Calculated properties

Task: estimate the LAK on r2SCAN geometries result for an O atom (bonded to 4 In; 3.76 Å from the defect) at an O vacancy (charge +2; the missing O was bonded to 1 In and 3 Zn; nearest metals Zn at 2.2 Å, In at 2.2 Å, Zn at 2.3 Å, Zn at 2.3 Å and In at 2.8 Å) in amorphous In-Ga-Zn oxide (In:Ga:Zn = 5:1:3) (remark: such values missed their lab check; a learned potential made the glass).
Answer: C_Q(¹⁷O) 2.18 MHz

Q: What does LAK on r2SCAN geometries give for an O atom (bonded to 4 Zn at 1.95 to 2.02 Å) in a-InGaZnO (In:Ga:Zn = 1:3:6) (non-defective cell, melt-quench realization 5) (remark: such values missed their lab check; a learned potential made the glass)?
A: The C_Q(¹⁷O) is -0.93 MHz.

Q: What does HSE06 on r2SCAN geometries give for an O atom (bonded to 2 In and 2 Zn; 3.06 Å from the defect) at an O vacancy holding one H (charge -1; as H on metal; the missing O was bonded to 2 In and 1 Zn; nearest metals In at 1.4 Å, In at 2.0 Å, Zn at 3.1 Å, Zn at 3.2 Å and In at 3.7 Å) in amorphous indium-zinc oxide (2:1 In:Zn) (remark: such values missed their lab check; a learned potential made the glass; metals trap two of the electrons, and in HSE06 such forms are almost never as stable as charge +1; includes a lasting rearrangement of the glass)?
A: The C_Q(¹⁷O) is -3.27 MHz.

Q: What does r2SCAN with semicore states give for an O atom (bonded to 2 In and 1 Ga at 1.81 to 2.23 Å) in amorphous indium-gallium oxide (1:1 In:Ga) (non-defective cell, melt-quench realization 8) (remark: such values missed their lab check; a learned potential made the glass)?
A: The C_Q(¹⁷O) is 4.08 MHz.

Task: estimate the HSE06 on r2SCAN geometries result for an O atom (bonded to 2 In, 1 Ga and 1 Zn; 2.71 Å from the defect) at interstitial H (charge -1; as a hydroxyl; nearest metals Zn at 2.3 Å, In at 2.4 Å, In at 2.5 Å, In at 3.0 Å and In at 3.2 Å) in a-InGaZnO (In:Ga:Zn = 3:1:1) (remark: such values missed their lab check; a learned potential made the glass; it may ionize in a larger cell; metals trap two of the electrons, and in HSE06 such forms are almost never as stable as charge +1).
Answer: C_Q(¹⁷O) 1.72 MHz

Q: What does LAK on r2SCAN geometries give for an O atom (bonded to 1 In, 1 Ga and 2 Zn; to 1 Ga and 2 Zn without the defect; 2.96 Å from the defect) at an O vacancy holding two H (charge +2; as one H on metal and a hydroxyl; the missing O was bonded to 1 In, 1 Ga and 1 Zn; nearest metals Ga at 1.7 Å, In at 2.3 Å, Zn at 2.4 Å, In at 3.3 Å and Zn at 3.4 Å) in a-InGaZnO (In:Ga:Zn = 2:1:2) (remark: such values missed their lab check; a learned potential made the glass)?
A: The C_Q(¹⁷O) is -2.10 MHz.

Task: estimate the HSE06 on r2SCAN geometries result for an O atom (bonded to 1 In and 2 Ga; 3.06 Å from the defect) at interstitial H (charge +1; as a hydroxyl; nearest metals Ga at 2.3 Å, Ga at 2.5 Å, Ga at 2.6 Å, Ga at 2.7 Å and Ga at 2.9 Å) in amorphous indium-gallium oxide (1:5 In:Ga) (remark: such values missed their lab check; a learned potential made the glass).
Answer: C_Q(¹⁷O) 6.07 MHz

Q: What does r2SCAN with semicore states give for an O atom (bonded to 3 Ga at 1.86 to 1.95 Å) (the higher in coupling of 2 such) in amorphous Ga2O3 (defect-free, quenched sample 6) (remark: such values missed their lab check; a learned potential made the glass)?
A: The C_Q(¹⁷O) is 6.13 MHz.

Task: estimate the LAK on r2SCAN geometries result for an O atom (bonded to 2 In and 1 Zn; 2.95 Å from the defect) at an O vacancy with one H 2.3 Å away (charge +1; as H on metal; the missing O was bonded to 1 In, 1 Ga and 2 Zn; the metals nearest to the vacant site are Ga at 2.0 Å, Zn at 2.2 Å, Zn at 2.4 Å, In at 3.0 Å and Ga at 3.1 Å) in InGaZnO4 (amorphous) (remark: such values missed their lab check; a learned potential made the glass).
Answer: C_Q(¹⁷O) 4.77 MHz

Task: estimate the HSE06 on r2SCAN geometries result for an O atom (bonded to 3 Ga; 2.61 Å from the defect) at interstitial H (charge -1; as a hydroxyl; nearest metals In at 2.7 Å, In at 2.9 Å, Ga at 3.1 Å, Ga at 3.2 Å and In at 3.2 Å) in a-InGaZnO (In:Ga:Zn = 1:2:1) (remark: such values missed their lab check; a learned potential made the glass; metals trap two of the electrons, and in HSE06 such forms are almost never as stable as charge +1; includes a lasting rearrangement of the glass).
Answer: C_Q(¹⁷O) 5.48 MHz

Task: estimate the DFT (r2SCAN) result for an O atom (bonded to 2 Ga and 1 Zn; to 2 Ga and 2 Zn without the defect; 3.85 Å from the defect) at interstitial H (charge -1; as a hydroxyl; nearest metals Zn at 2.3 Å, Zn at 2.5 Å, Zn at 2.8 Å, Zn at 3.0 Å and Zn at 3.4 Å) in amorphous gallium-zinc oxide (1:5 Ga:Zn) (remark: such values missed their lab check; a learned potential made the glass; metals trap two of the electrons, and in HSE06 such forms are almost never as stable as charge +1; includes a lasting rearrangement of the glass).
Answer: C_Q(¹⁷O) 4.35 MHz and quadrupolar asymmetry 0.32

Task: estimate the HSE06 on r2SCAN geometries result for an O atom (bonded to 1 In and 2 Ga; 2.74 Å from the defect) (the higher in coupling of 2 such) at interstitial H (charge -1; as H on metal; nearest metals In at 1.9 Å, In at 2.0 Å, Ga at 3.0 Å, Ga at 3.2 Å and In at 3.4 Å) in a-InGaZnO (In:Ga:Zn = 2:3:1) (remark: such values missed their lab check; a learned potential made the glass; the structure isn't a minimum in HSE06; usually not the lowest form at this charge).
Answer: C_Q(¹⁷O) 5.66 MHz

Q: What does r2SCAN with semicore states give for an O atom (bonded to 2 Ga and 1 Zn at 1.80 to 2.01 Å) in amorphous gallium-zinc oxide (1:2 Ga:Zn) (non-defective cell, melt-quench realization 4) (remark: such values missed their lab check; a learned potential made the glass; the sign means little, as η is near 1)?
A: The C_Q(¹⁷O) is -4.75 MHz.

Q: What does DFT (r2SCAN) give for an O atom (bonded to 3 In and 1 Zn; 2.64 Å from the defect) at interstitial H (charge +1; as a hydroxyl; nearest metals In at 2.6 Å, Zn at 2.7 Å, In at 2.8 Å, In at 2.8 Å and Ga at 2.9 Å) in amorphous In-Ga-Zn oxide (In:Ga:Zn = 5:1:6) (remark: such values missed their lab check; a learned potential made the glass)?
A: The C_Q(¹⁷O) is -3.42 MHz and the quadrupolar asymmetry is 0.38.

Task: estimate the r2SCAN with semicore states result for an O atom (bonded to 2 In and 1 Ga at 1.86 to 2.09 Å) in amorphous In-Ga oxide (In:Ga = 2:1) (defect-free, quenched sample 7) (remark: such values missed their lab check; a learned potential made the glass).
Answer: C_Q(¹⁷O) 5.21 MHz

Q: What does LAK on r2SCAN geometries give for an O atom (of a hydroxyl; neighbours Ga at 1.89 Å (which has 5 O); H at 0.963 Å; 0.96 Å from the defect) at interstitial H (charge -1; as a hydroxyl; nearest metals Ga at 2.4 Å, Zn at 2.7 Å, Ga at 2.8 Å, Ga at 3.0 Å and Ga at 3.0 Å) in amorphous gallium-zinc oxide (2:1 Ga:Zn) (remark: such values missed their lab check; a learned potential made the glass; metals trap two of the electrons)?
A: The C_Q(¹⁷O) is -7.82 MHz and the quadrupolar asymmetry is 0.55.

Q: What does HSE06 on r2SCAN geometries give for an O atom (bonded to 3 In and 1 Zn; 3.81 Å from the defect) at interstitial H (charge -1; as a hydroxyl; nearest metals Ga at 2.3 Å, Zn at 2.5 Å, In at 2.6 Å, In at 2.8 Å and Zn at 2.8 Å) in amorphous In-Ga-Zn oxide (In:Ga:Zn = 3:1:2) (remark: such values missed their lab check; a learned potential made the glass; it may ionize in a larger cell; metals trap two of the electrons, and in HSE06 such forms are almost never as stable as charge +1)?
A: The C_Q(¹⁷O) is -2.27 MHz.

Task: estimate the DFT (r2SCAN) result for an O atom (bonded to 2 Ga and 1 Zn; 3.88 Å from the defect) at an O vacancy holding one H (charge -1; as H on metal; the missing O was bonded to 1 Ga and 3 Zn; nearest metals Zn at 1.7 Å, Zn at 1.9 Å, Ga at 2.2 Å, Zn at 2.6 Å and Ga at 3.2 Å) in amorphous gallium-zinc oxide (1:1 Ga:Zn) (remark: such values missed their lab check; a learned potential made the glass; metals trap two of the electrons).
Answer: C_Q(¹⁷O) -3.91 MHz and quadrupolar asymmetry 0.79

Q: What does r2SCAN with semicore states give for an O atom (bonded to 2 In and 2 Zn at 1.96 to 2.26 Å) in amorphous indium-zinc oxide (1:3 In:Zn) (non-defective cell, melt-quench realization 5) (remark: such values missed their lab check; a learned potential made the glass; the sign means little, as η is near 1)?
A: The C_Q(¹⁷O) is -2.68 MHz.

Q: What does DFT (r2SCAN) give for an O atom (bonded to 3 Ga; 3.05 Å from the defect) at an O vacancy with one H 3.4 Å away (charge +1; as H on metal; the missing O was bonded to 1 In and 3 Ga; the metals nearest to the vacant site are Ga at 1.8 Å, Ga at 2.0 Å, Ga at 2.2 Å, In at 2.7 Å and Ga at 3.3 Å) in amorphous indium-gallium oxide (1:2 In:Ga) (remark: such values missed their lab check; a learned potential made the glass)?
A: The C_Q(¹⁷O) is 5.32 MHz and the quadrupolar asymmetry is 0.30.

Q: What does LAK on r2SCAN geometries give for an O atom (neighbours Zn at 1.88 Å (which has 3 O), Zn at 1.98 Å (4 O), Zn at 2.07 Å (4 O), In at 2.17 Å (6 O); 3.48 Å from the defect) at an O vacancy with one H 4.3 Å away (charge -1; as H on metal; the missing O was bonded to 2 In and 2 Zn; the metals nearest to the vacant site are In at 1.7 Å, Zn at 1.9 Å, Zn at 2.0 Å, Zn at 2.6 Å and Zn at 3.3 Å) in amorphous In-Ga-Zn oxide (In:Ga:Zn = 1:1:2) (remark: such values missed their lab check; a learned potential made the glass; it may ionize in a larger cell; metals trap two of the electrons, and in HSE06 such forms are almost never as stable as charge +1; includes a lasting rearrangement of the glass)?
A: The C_Q(¹⁷O) is 1.78 MHz and the quadrupolar asymmetry is 0.42.

Task: estimate the DFT (r2SCAN) result for an O atom (neighbours Ga at 1.80 Å (which has 4 O), Ga at 1.83 Å (4 O); 2.47 Å from the defect) at interstitial H (charge -1; as H on metal; nearest metals Ga at 1.6 Å, Ga at 1.6 Å, Ga at 2.9 Å, Ga at 3.0 Å and Ga at 3.3 Å) in amorphous Ga-Zn oxide (Ga:Zn = 5:1) (remark: such values missed their lab check; a learned potential made the glass; usually not the lowest form at this charge; the sign means little, as η is near 1).
Answer: C_Q(¹⁷O) 4.96 MHz and quadrupolar asymmetry 1

Task: estimate the HSE06 on r2SCAN geometries result for an O atom (bonded to 4 In; 2.61 Å from the defect) at interstitial H (charge +1; as a hydroxyl; nearest metals Zn at 2.5 Å, Zn at 2.6 Å, Zn at 2.6 Å, In at 2.6 Å and In at 2.8 Å) in amorphous In-Zn oxide (In:Zn = 1:1) (remark: such values missed their lab check; a learned potential made the glass).
Answer: C_Q(¹⁷O) 2.60 MHz

Q: What does DFT (r2SCAN) give for an O atom (bonded to 3 Ga and 1 Zn; to 3 Ga and 2 Zn without the defect; 3.64 Å from the defect) at an O vacancy holding one H (charge -1; as H on metal; the missing O was bonded to 1 In, 2 Ga and 1 Zn; nearest metals Ga at 1.7 Å, Zn at 2.1 Å, In at 2.3 Å, Ga at 2.6 Å and Ga at 3.4 Å) in amorphous In-Ga-Zn oxide (In:Ga:Zn = 1:4:1) (remark: such values missed their lab check; a learned potential made the glass; metals trap two of the electrons, and in HSE06 such forms are almost never as stable as charge +1; includes a lasting rearrangement of the glass)?
A: The C_Q(¹⁷O) is 3.06 MHz and the quadrupolar asymmetry is 0.31.

Task: estimate the DFT (r2SCAN) result for an O atom (bonded to 1 Ga and 3 Zn; to 1 Ga and 2 Zn without the defect; 3.37 Å from the defect) at an O vacancy with one H 3.9 Å away (charge -1; as H on metal; the missing O was bonded to 1 Ga and 3 Zn; the metals nearest to the vacant site are Ga at 1.6 Å, Zn at 1.6 Å, Ga at 2.0 Å, Ga at 3.2 Å and Ga at 3.3 Å) in a-InGaZnO (In:Ga:Zn = 1:3:2) (remark: such values missed their lab check; a learned potential made the glass; it may ionize in a larger cell; metals trap two of the electrons, and in HSE06 such forms are almost never as stable as charge +1).
Answer: C_Q(¹⁷O) -4.07 MHz and quadrupolar asymmetry 0.36

Task: estimate the DFT (r2SCAN) result for an O atom (bonded to 4 In; 2.72 Å from the defect) at interstitial H (charge -1; as a hydroxyl; nearest metals Zn at 2.5 Å, In at 2.6 Å, In at 2.8 Å, In at 2.9 Å and In at 3.3 Å) in a-InGaZnO (In:Ga:Zn = 10:1:1) (remark: such values missed their lab check; a learned potential made the glass; it may ionize in a larger cell; metals trap two of the electrons, and in HSE06 such forms are almost never as stable as charge +1; the sign means little, as η is near 1).
Answer: C_Q(¹⁷O) -3.22 MHz and quadrupolar asymmetry 0.91

Task: estimate the LAK on r2SCAN geometries result for an O atom (bonded to 2 In and 1 Ga at 1.80 to 2.26 Å) in a-InGaZnO (In:Ga:Zn = 3:2:1) (non-defective cell, melt-quench realization 6) (remark: such values missed their lab check; a learned potential made the glass).
Answer: C_Q(¹⁷O) 4.98 MHz

Task: estimate the LAK on r2SCAN geometries result for an O atom (bonded to 2 In and 2 Zn; 3.63 Å from the defect) at interstitial H (charge +1; as a hydroxyl; nearest metals In at 2.6 Å, In at 2.7 Å, In at 2.8 Å, In at 2.9 Å and In at 3.1 Å) in amorphous indium-zinc oxide (5:1 In:Zn) (remark: such values missed their lab check; a learned potential made the glass).
Answer: C_Q(¹⁷O) 1.95 MHz

Q: What does DFT (r2SCAN) give for an O atom (bonded to 3 In and 1 Zn; 3.29 Å from the defect) at an O vacancy with one H 2.5 Å away (charge -1; as H on metal; the missing O was bonded to 4 In; the metals nearest to the vacant site are In at 1.9 Å, In at 2.0 Å, In at 2.0 Å, In at 2.4 Å and In at 3.7 Å) in a-InGaZnO (In:Ga:Zn = 4:1:1) (remark: such values missed their lab check; a learned potential made the glass; the structure isn't a minimum in HSE06; it may ionize in a larger cell; metals trap two of the electrons, and in HSE06 such forms are almost never as stable as charge +1; includes a lasting rearrangement of the glass)?
A: The C_Q(¹⁷O) is 3.01 MHz and the quadrupolar asymmetry is 0.42.

Q: What does DFT (r2SCAN) give for an O atom (neighbours Zn at 1.94 Å (which has 3 O), Zn at 1.98 Å (4 O), Zn at 2.05 Å (4 O), Zn at 2.25 Å (3 O); 2.91 Å from the defect) at an O vacancy (charge 0; the missing O was bonded to 1 In and 3 Zn; nearest metals Zn at 1.5 Å, Zn at 2.0 Å, Zn at 2.4 Å, In at 2.5 Å and Zn at 3.1 Å) in amorphous indium-zinc oxide (1:5 In:Zn) (remark: such values missed their lab check; a learned potential made the glass)?
A: The C_Q(¹⁷O) is -2.62 MHz and the quadrupolar asymmetry is 0.57.

Q: What does LAK on r2SCAN geometries give for an O atom (bonded to 4 In; 3.09 Å from the defect) at an O vacancy with one H 3.8 Å away (charge -1; as H on metal; the missing O was bonded to 3 In; the metals nearest to the vacant site are In at 1.8 Å, In at 1.9 Å, In at 2.2 Å, In at 3.5 Å and In at 3.5 Å) in amorphous In2O3 (remark: such values missed their lab check; a learned potential made the glass; it may ionize in a larger cell; metals trap two of the electrons, and in HSE06 such forms are almost never as stable as charge +1)?
A: The C_Q(¹⁷O) is -1.98 MHz.

Task: estimate the DFT (r2SCAN) result for an O atom (bonded to 3 In and 1 Ga; 3.72 Å from the defect) at interstitial H (charge +1; as a hydroxyl; nearest metals Ga at 2.4 Å, In at 2.6 Å, In at 2.7 Å, In at 2.9 Å and In at 3.1 Å) in amorphous indium-gallium oxide (3:1 In:Ga) (remark: such values missed their lab check; a learned potential made the glass).
Answer: C_Q(¹⁷O) 2.22 MHz and quadrupolar asymmetry 0.42